rev-vdW-DF2 gives Ba2MgIn3 in #8 (remark: doubtful: the cell isn't fully relaxed) a density of states within about 0.2 eV of the Fermi energy of 0.528 states/eV per atom.
HSE06 predicts that CeTaSbO in #129 has a density of states within about 0.2 eV of the Fermi energy of 0.298 states/eV per atom, a spin polarization near the Fermi level of 65.22 % and a max. atomic spin moment ms of 0.900 μ_B.
LDA (VWN) predicts that AgRhCuSi in #216 (constrained to the IrRhCuSi lattice) has a density of states within about 0.2 eV of the Fermi energy of 0.434 states/eV per atom and a Fermi velocity averaged over the Fermi surface of 7.462 10⁵ m/s.
optB88-vdW predicts that delta-Pd2Al3 (at a pressure of 3 GPa) has a density of states within about 0.2 eV of the Fermi energy of 0.235 states/eV per atom.
LDA predicts that V2TaSi2 in #127 (remark: doubtful: the average over energy may be far from the value at the Fermi level itself, and can even change the other way) has a density of states within about 0.2 eV of the Fermi energy of 0.813 states/eV per atom.
r²SCAN-L gives Rh2Ru in #71 (constrained to the Rh2Ni lattice) a density of states within about 0.2 eV of the Fermi energy of 0.897 states/eV per atom and a Fermi velocity averaged over the Fermi surface of 5.141 10⁵ m/s.
HSE06 gives VNb5N3 in #8 a density of states within about 0.2 eV of the Fermi energy of 0.319 states/eV per atom.
HSE06 gives TiIrAl5 in #123 (remark: doubtful: the k-mesh, or the interpolation on it, may be too coarse) a density of states within about 0.2 eV of the Fermi energy of 0.302 states/eV per atom.
r²SCAN gives GeSc2STe3 in #160 (+1% (0001) biaxial strain) a density of states within about 0.2 eV of the Fermi energy of 0.251 states/eV per atom.
LDA predicts that La2CoGe in #160 (constrained to the La2CoSi lattice) has a density of states within about 0.2 eV of the Fermi energy of 1.076 states/eV per atom and a Fermi velocity averaged over the Fermi surface of 2.429 10⁵ m/s.
HISS+SOC predicts that ZrV2C in #63 (constrained to the NbV2C lattice) has a density of states within about 0.2 eV of the Fermi energy of 0.483 states/eV per atom.
WC gives TiZr2 in #139 a density of states within about 0.2 eV of the Fermi energy of 1.411 states/eV per atom and a Fermi velocity averaged over the Fermi surface of 2.717 10⁵ m/s.